{"compound": "LiZnBeAlS₄", "space_group": "No. 7", "method": "r2SCAN", "energy above competing phases [meV/atom]": 23}
{"compound": "Zn20Ge2Si18AsN39", "space_group": "P1", "method": "r2SCAN", "energy above competing phases [meV/atom]": 47}
{"compound": "PbAu7TcSb7F48", "space_group": "P1", "method": "r2SCAN+rVV10", "remark": "with spin-orbit coupling", "energy above competing phases [meV/atom]": 87}
{"compound": "Pd4Sb", "space_group": "C2/m", "method": "r2SCAN", "energy above competing phases [meV/atom]": 37, "states at Fermi level [per eV per atom]": 0.38}